Calculated properties

| formula | case | functional | remark | result |
|---|---|---|---|---|
| the reaction Mo(CH2CHCH2)Cp(CO)2* → Mo(CH2CCH2)Cp(CO)2* + H* on Mo(321) | - | harmonic transition-state theory on rev-vdW-DF2 | this method missed its lab check on barriers; the barrier may be too low, as DFT didn't follow the whole path; the barrier may be far too high, as the path may not begin at the reactant's lowest pose | log10 of the forward rate coefficient in s⁻¹ at 200 °C 4.5; log10 of the forward rate coefficient in s⁻¹ at 300 °C 6.1; log10 of the forward rate coefficient in s⁻¹ at 400 °C 7.1; base-10 logarithm of the per-site reverse rate constant in s⁻¹ at 300 °C and unit coverages 1.4; log10 of the reactive sticking probability at 300 °C 0.0 |
| reaction Ru(CH2CHCHCH2)(PhEt)* → Ru(cyclo[C(CHCH3)CHCHCHCHCH])(CH2CHCHCH2)* + H* on Ru(0001) precovered with 10.1 H per nm² | 1.59 nm² cell, PhEt: ethylbenzene | harmonic transition-state theory on r2SCAN+rVV10//rev-vdW-DF2 | the same calculation in rev-vdW-DF2 missed its lab check on clean surfaces' barriers; the search may have missed a lower arrangement of the layer; may be too fast, as any rise to the separated fragments isn't counted | log10 of the forward rate coefficient in s⁻¹ at 200 °C 9.2; log10 of the forward rate coefficient in s⁻¹ at 300 °C 9.8; log10 of the forward rate coefficient in s⁻¹ at 400 °C 10.2; log10(reaction probability per collision from the gas) at 300 °C, site blocking by the layer ignored 0.0 |